DFT results

β-Si₃N₄(0001) surface terminated with 6.0 NH₂ and 6.0 NH per nm², band of the wag of CH2 bonded to C and N (mixed with the umbrella of CH3 bonded to C; 2 modes per cell) at the reacting site before the step N-Hf(NH2)(NEtMe)2* + NH3 → N-Hf(NH2)2(NEtMe)* + HNEtMe (earlier: Hf(NEtMe)4 binds at N-H and loses NEtMe as HNEtMe, then NH3 replaces the grafted group's NEtMe with NH2, releasing HNEtMe), 1.5 nm² per periodic cell / r²SCAN+rVV10 / share of the named motion in the band 59 %
α-cristobalite SiO₂(101) surface with 4.9 single silanol groups per nm², band of the bend of CH bonded to two C (mixed with the C-C stretch of CH bonded to two C; the highest in wavenumber of 8 such; one mode per cell) at the reacting site after the step O-H* + SiPh(OMe)3 → O-SiPh(OMe)2* + MeOH, 1.6 nm² per periodic cell / r²SCAN+rVV10 (remark: the product may have lower forms) / share of the named motion in the band 63 %